{"formula": "TlKI2", "sg": "#123", "case": "neutral potassium antisite on the thallium site (K_{Tl}), relative to the pure elements, supercell of 32 atoms", "xc": "MACE-MPA-0 (machine-learned potential)", "ΔEf [eV]": -1.57}
{"formula": "NbPBr", "sg": "#187", "case": "neutral niobium vacancy (V_{Nb}) (next to 6 P), biaxially strained by -0.75% in the (0001) plane, supercell of 24 atoms, pure-element chemical potentials", "xc": "LDA", "remark": "doubtful: it includes the strain energy of another functional's geometry", "ΔEf [eV]": 2.52}
{"formula": "TaSiC2", "sg": "#156", "case": "neutral carbon vacancy (V_{C}) (next to 3 Si and 1 Ta), relative to the pure elements, supercell of 36 atoms", "xc": "GGA-PBEsol", "ΔEf [eV]": 1.70}
{"formula": "ordered Sn0.75Ge0.25O2", "sg": "#65", "case": "neutral tin vacancy (V_{Sn}) (site 1 of 2), relative to the pure elements, supercell of 24 atoms", "xc": "GGA-PBEsol", "ΔEf [eV]": 11.71}
{"formula": "AlGaScN3", "sg": "#156", "case": "neutral nitrogen self-interstitial (N_{i}), relative to the pure elements, supercell of 36 atoms", "xc": "PET-OMat-S (machine-learned potential)", "ΔEf [eV]": 2.52}
{"formula": "simple cubic Ge", "case": "neutral nitrogen interstitial defect (N_{i}), relative to the pure elements, supercell of 32 atoms", "xc": "LDA", "remark": "doubtful", "ΔEf [eV]": 2.60}
{"formula": "Ga3As2P", "sg": "I-4m2", "case": "neutral Ga vacancy (next to 2 As and 2 P), 30-atom cell, from the pure elements", "xc": "r²SCAN", "ΔEf [eV]": 4.23}
{"formula": "scheelite-type ReAgO4", "case": "neutral copper interstitial defect (Cu_{i}), relative to the pure elements, supercell of 24 atoms", "xc": "SevenNet-0 (machine-learned potential)", "ΔEf [eV]": 1.25}
{"formula": "Al2Zr4CO", "sg": "#164", "case": "neutral aluminum vacancy (V_{Al}), relative to the pure elements, supercell of 32 atoms", "xc": "MACE-MPA-0 (machine-learned potential)", "ΔEf [eV]": 2.12}
{"formula": "ReWO6", "sg": "#123", "case": "neutral oxygen vacancy (V_{O}) (next to 2 Re), relative to the pure elements, supercell of 32 atoms", "xc": "GGA-PBE", "remark": "doubtful", "ΔEf [eV]": 3.85}
{"formula": "VFe2Al", "sg": "Fm-3m", "case": "neutral V-on-Fe antisite, 32-atom cell, from the pure elements", "xc": "SevenNet-l3i5 (machine-learned potential)", "ΔEf [eV]": 1.31}
{"formula": "ordered In0.2Ga0.6Al0.2As", "sg": "#8", "case": "neutral gallium vacancy (V_{Ga}) (site 3 of 3), relative to the pure elements, supercell of 30 atoms", "xc": "PBEsol+D3(BJ)", "remark": "doubtful: it includes the strain energy of another functional's geometry", "ΔEf [eV]": 3.67}
{"formula": "ordered W0.5Mo0.5Te2", "sg": "#187", "case": "neutral tellurium vacancy (V_{Te}) (next to 3 Mo), relative to the pure elements, supercell of 24 atoms", "xc": "PET-OMat-S (machine-learned potential)", "remark": "doubtful: it includes the strain energy of another functional's geometry", "ΔEf [eV]": 2.70}
{"formula": "half-Heusler PtMnSb", "case": "neutral platinum vacancy (V_{Pt}), relative to the pure elements, supercell of 24 atoms", "xc": "GGA-PBE", "ΔEf [eV]": 1.88}
{"formula": "ordered In0.4Ga0.6Sb", "sg": "#1", "case": "neutral antimony vacancy (V_{Sb}) (site 2 of 5), relative to the pure elements, supercell of 30 atoms", "xc": "r²SCAN", "remark": "doubtful", "ΔEf [eV]": 2.14}
{"formula": "Hf2Ti2NbN5", "sg": "Imm2", "case": "neutral N vacancy (site 5 of 5), 50-atom cell, from the pure elements", "xc": "PET-OMat-S (machine-learned potential)", "ΔEf [eV]": 2.50}
{"formula": "AlNiY", "sg": "#189", "case": "neutral aluminum antisite on the nickel site (Al_{Ni}) (9-fold site), relative to the pure elements, supercell of 27 atoms", "xc": "WC", "remark": "doubtful: it includes the strain energy of another functional's geometry", "ΔEf [eV]": 0.41}
{"formula": "SnSi2Ge3", "sg": "#156", "case": "neutral germanium vacancy (V_{Ge}) (next to 4 Si), relative to the pure elements, supercell of 24 atoms", "xc": "WC", "remark": "doubtful: it includes the strain energy of another functional's geometry", "ΔEf [eV]": 2.54}
{"formula": "Sc2SeTe2", "case": "neutral Te-on-Se antisite in a sheet, 35-atom cell, from the pure elements", "xc": "GGA-PBE", "remark": "doubtful", "ΔEf [eV]": 0.89}
{"formula": "Al2SbBi", "sg": "Pm", "case": "neutral Sb-on-Al antisite (site 6 of 6), 24-atom cell, from the pure elements", "xc": "r²SCAN", "remark": "doubtful: it includes the strain energy of another functional's geometry", "ΔEf [eV]": 1.74}
{"formula": "HfZrTi2O8", "sg": "Pm", "case": "neutral O vacancy (site 3 of 8), 24-atom cell, from the pure elements", "xc": "GGA-PBEsol", "ΔEf [eV]": 5.99}
{"formula": "BiSb3Se3Te3", "sg": "P1", "case": "neutral Te vacancy (site 3 of 3), 30-atom cell, from the pure elements", "xc": "PET-MAD-S 1.6 (machine-learned potential)", "remark": "doubtful: it includes the strain energy of another functional's geometry", "ΔEf [eV]": 1.40}
{"formula": "Ga6AlScO12", "sg": "#1", "case": "neutral oxygen vacancy (V_{O}) (site 3 of 12), relative to the pure elements, supercell of 40 atoms", "xc": "SevenNet-l3i5 (machine-learned potential)", "ΔEf [eV]": 4.06}
{"formula": "ordered W0.25Mo0.75S2", "sg": "#25", "case": "neutral molybdenum antisite on the sulfur site (Mo_{S}) (site 3 of 4), relative to the pure elements, supercell of 24 atoms", "xc": "rev-vdW-DF2", "ΔEf [eV]": 5.30}
{"formula": "Cu", "sg": "#225", "case": "neutral vacancy (V_{Cu}), relative to the pure elements, supercell of 27 atoms", "experiment": "Cu (fcc, Fm-3m): vacancy formation energy = 1.14 eV (zero-Zn end of Cu-Zn alloy series, positron annihilation)", "xc": "LDA", "remark": "doubtful: it includes the strain energy of another functional's geometry", "ΔEf [eV]": 1.42}
{"formula": "SnSi3CGe3", "sg": "P3m1", "case": "neutral C-on-Si antisite (site 1 of 3), 32-atom cell, from the pure elements", "xc": "PET-OMAD-S (machine-learned potential)", "ΔEf [eV]": 1.93}
{"formula": "WTaSSe3", "sg": "#156", "case": "neutral sulfur antisite on the tungsten site (S_{W}), relative to the pure elements, supercell of 24 atoms", "xc": "PBE+D3(BJ)", "ΔEf [eV]": 5.15}
{"formula": "Pb3SSeTe", "sg": "#156", "case": "neutral copper interstitial defect (Cu_{i}), relative to the pure elements, supercell of 24 atoms", "xc": "SCAN", "remark": "doubtful: it includes the strain energy of another functional's geometry", "ΔEf [eV]": 1.14}
{"formula": "ordered NbAs0.5P0.5", "sg": "#44", "case": "neutral arsenic vacancy (V_{As}), in-plane biaxial strain of +2%, (001)-oriented ({001} in the tetragonal setting), supercell size 36 atoms, elemental reference states", "xc": "SevenNet-0 (machine-learned potential)", "ΔEf [eV]": 2.50}
{"formula": "cristobalite-type BAsO4", "case": "neutral arsenic vacancy (V_{As}), relative to the pure elements, supercell of 30 atoms", "xc": "PBE+D3(BJ)", "remark": "doubtful: it includes the strain energy of another functional's geometry", "ΔEf [eV]": 8.15}
{"formula": "Ti2AlCuO6", "sg": "#146", "case": "neutral lithium interstitial defect (Li_{i}), relative to the pure elements, supercell of 40 atoms", "xc": "GGA-PBEsol", "ΔEf [eV]": 0.06}
{"formula": "ordered CdSe0.5Te0.5", "sg": "#156", "case": "neutral tellurium vacancy (V_{Te}), relative to the pure elements, supercell of 36 atoms", "xc": "r²SCAN", "remark": "doubtful: it includes the strain energy of another functional's geometry", "ΔEf [eV]": 2.73}